Simulation summary

Task: estimate the r2SCAN molecular dynamics result for the recoil ejection of CuCl from the surface of clean Cu(111) + 6.1 Cl/nm² (kick along the outward normal to the group CuCl as a whole with ligands that it shared with its neighbours, which has 9 Cu-Cu and 2 Cl-Cu bonds to the surface and whose Cu lies 1.86 Å below the highest atom, 0.66 nm² cell at 0 K, one trajectory after a recoil of 6.766 eV).
Answer: magnetisation integrated within the CuCl group's atomic spheres at t = 125.63 fs 0.00 Bohr magnetons, magnetisation integrated within the CuCl group's atomic spheres at t = 147.58 fs 0.00 Bohr magnetons, magnetisation integrated within the CuCl group's atomic spheres at t = 176.81 fs 0.00 Bohr magnetons, magnetisation integrated within the CuCl group's atomic spheres at t = 203.26 fs 0.00 Bohr magnetons, magnetisation integrated within the CuCl group's atomic spheres at t = 243.45 fs 0.00 Bohr magnetons and magnetisation integrated within the CuCl group's atomic spheres at t = 292.35 fs 0.00 Bohr magnetons